Calculated properties

Crystal & Case & Functional & Remark & Result \\
\hline
4H-SiC(000-1) with a monolayer of H (one on each outermost C atom) & etch step (*Si)3CH + CF3(g) → (*Si)3C• + CHF3(g) (CF3• taking H), 0.98 nm² cell & r2SCAN+rVV10 & on the hexagonally stacked one of this polytype's two terraces & position of the slab's highest occupied electronic level after the step and loss of any gaseous product (vacuum level set to zero) -4.19 eV; lowest unoccupied energy level of the slab relative to vacuum after the reaction step and removal of any gaseous product -2.99 eV; outward surface dipole change per cell from before to after the step, with any gas-phase product removed -0.06 e Å \\
hydroxylated α-phase Al2O3(0001) at 15.3 bridging OH per nm² & reaction O-H* + SiH3Me → O-SiH2Me* + H2 (first ligand exchange), 1.37 nm² cell & r2SCAN+rVV10 & - & slab HOMO energy vs. vacuum before reaction -5.57 eV; position of the initial slab's lowest empty electronic state relative to E_vac -0.60 eV; ε_HOMO of the product slab relative to the vacuum level after removal of any volatile product -5.70 eV; slab LUMO energy relative to vacuum after the reaction step (any gaseous product removed) -0.60 eV \\
α-cristobalite SiO2(101) with 4.9 single silanols per nm² & reaction O-SiH2(NHtBu)* + N2O → O-SiH(NHtBu)(OH)* + N2 (oxidant's insertion; following O-H* + SiH2(NHtBu)2 → O-SiH2(NHtBu)* + tBuNH2; the grafted Si is bonded to one O of the surface), 1.63 nm² cell & r2SCAN+rVV10 & - & slab HOMO energy vs. vacuum before reaction -6.45 eV; position of the initial slab's lowest empty electronic state relative to E_vac -1.18 eV; change in outward electric dipole moment per cell on forming the activated complex from the unreacted surface 0.06 e Å; Hirshfeld charge at the TS geometry of the Si atom taking part in the reaction 0.43 e \\
Ge(111):Br (1 Br per top Ge) & etch step (*Ge)3GeBr + H(g) → (*Ge)2GeHBr + *Ge• (H• breaking the Ge-Ge back bond), 1.25 nm² cell & r2SCAN+rVV10 & its k-points omit Γ, so the gap may be too wide & slab HOMO energy vs. vacuum before the reaction step -5.82 eV; lowest unoccupied orbital energy of the initial slab on the absolute vacuum scale -4.51 eV \\
Si0.5Ge0.5(100) surface with OH on the Si atom and H on the Ge atom of every dimer, on alternating sides of the dimer row & etch step (*Ge)2(*GeH)Si(OH) + H2O(g) → (*Ge)2Si(OH)2 + *GeH2 (H2O breaking the Si-Ge dimer bond), at the Si that starts bonded to O at 1.66, Ge at 2.39, Ge at 2.39 and Ge at 2.46 Å, whose 2.46 Å bond breaks, 1.22 nm² cell & r2SCAN+rVV10 & its k-points omit Γ, so the gap may be too wide; one random arrangement of the alloy & slab HOMO energy vs. vacuum before the reaction step -4.72 eV; lowest unoccupied orbital energy of the initial slab on the absolute vacuum scale -3.24 eV \\
hydroxylated monoclinic HfO2(-111), with 2.3 terminal OH and 2.3 bridging OH per nm² & reaction O-H* + SiH4 → O-SiH3* + H2 (first ligand exchange), 1.31 nm² cell & r2SCAN+rVV10 & - & slab HOMO energy vs. vacuum before reaction -7.02 eV; position of the initial slab's lowest empty electronic state relative to E_vac -2.18 eV; ε_HOMO of the product slab relative to the vacuum level after removal of any volatile product -7.11 eV; slab LUMO energy relative to vacuum after the reaction step (any gaseous product removed) -2.30 eV \\
bare β-Ga2O3(010) & etch step *Ga + *OH + HF(g) → *Ga-F + H2O(g) (HF turning OH into H2O; once the site has reacted with 1 HF), 1.37 nm² cell & r2SCAN+rVV10 & the surface is metastable, as it has a lower form & slab HOMO energy vs. vacuum before the reaction step -6.53 eV; lowest unoccupied orbital energy of the initial slab on the absolute vacuum scale -4.67 eV; change Δp in the outward component of the cell's electric dipole moment from the starting surface to the activated complex -0.08 e Å \\
CoF2(110) & 1.25 nm² cell & HSE06-D3(BJ)//r2SCAN+rVV10 & - & E_v of the slab relative to E_vac -7.47 eV; slab E_C relative to the vacuum level -3.46 eV \\
AlN(10-10), with one OH on each top Al and one H on each top N & etch step *Al + *NH2 + HF(g) → *Al-F + NH3(g) (HF turning NH2 into NH3; once the site has reacted with 1 HF), 0.93 nm² cell & r2SCAN+rVV10 & the surface is metastable, as it has a lower form & slab HOMO energy vs. vacuum before the reaction step -7.03 eV; lowest unoccupied orbital energy of the initial slab on the absolute vacuum scale -2.05 eV; position of the slab's highest occupied electronic level after the step and loss of any gaseous product (vacuum level set to zero) -7.18 eV; lowest unoccupied energy level of the slab relative to vacuum after the reaction step and removal of any gaseous product -2.27 eV \\
bare diamond(100)-(2×1) with unbuckled dimers & etch step CF4(g) → CF3 (on 1 C) + F (on 1 C) (CF4 breaking its C-F bond), 1.01 nm² cell & r2SCAN+rVV10 & its k-points omit Γ, so the gap may be too wide; r2SCAN+rVV10's magnetism here may be an artefact & slab HOMO energy vs. vacuum before the reaction step -5.95 eV; lowest unoccupied orbital energy of the initial slab on the absolute vacuum scale -4.12 eV \\
Si(110):H (1 H per top Si) & etch step F2(g) → F (on a further H) + F (on the site's own Si), with the surface's Si-Si (the named bond) and Si-H parted, which frees HF, with the surface's Si-Si formed (the first reaction of F2 near the Si-Si back bond of (*Si)(*SiH)2SiF), 1.25 nm² cell & r2SCAN+rVV10 & its k-points omit Γ, so the gap may be too wide & slab HOMO energy vs. vacuum before the reaction step -5.45 eV; lowest unoccupied orbital energy of the initial slab on the absolute vacuum scale -3.37 eV \\
fluorinated wz-ZnO(0001), 5.6 bridging F/nm² & etch step *ZnF2 + *O + HF(g) + HF(g) → *ZnF2-F + *O-H + HF(g), where F is shared with Zn and Zn (HF splitting its H-F bond over ZnF2 and O, with a second HF as the proton's relay), 1.08 nm² cell & r2SCAN+rVV10 & the polar slab has an unscreened field & slab HOMO energy vs. vacuum before the reaction step -6.81 eV; lowest unoccupied orbital energy of the initial slab on the absolute vacuum scale -5.22 eV \\
(0001) face of β-Si3N4 bearing 6.0 NH2 and 6.0 NH per 100 Å² & reaction N-H* + Ge(NMe2)4 → N-Ge(NMe2)3* + HNMe2 (first ligand exchange), 1.50 nm² cell & r2SCAN+rVV10 & - & ε_HOMO of the product slab relative to the vacuum level after removal of any volatile product -4.47 eV; slab LUMO energy relative to vacuum after the reaction step (any gaseous product removed) -0.66 eV; outward dipole moment change Δμ per cell after the reaction step, relative to the surface before it, excluding any gas-phase product -0.19 e Å \\
amorphous Si2N2O with 1.7 NH2, 3.4 OH and 3.4 NH per nm² & reaction NH2* + MeOH → OMe* + NH3 (surface group's replacement), 1.18 nm² cell & r2SCAN+rVV10 & one patch of a glass that a learned potential made & slab HOMO energy vs. vacuum before reaction -5.58 eV; position of the initial slab's lowest empty electronic state relative to E_vac -1.15 eV \\
bare bixbyite Y2O3(111) & etch step *Y + *OH + HBr(g) → *Y-Br + H2O(g) (HBr turning OH into H2O; once the site has reacted with 1 HBr), 1.94 nm² cell & r2SCAN+rVV10 & - & position of the slab's highest occupied electronic level after the step and loss of any gaseous product (vacuum level set to zero) -6.10 eV; lowest unoccupied energy level of the slab relative to vacuum after the reaction step and removal of any gaseous product -2.58 eV; outward surface dipole change per cell from before to after the step, with any gas-phase product removed -0.31 e Å \\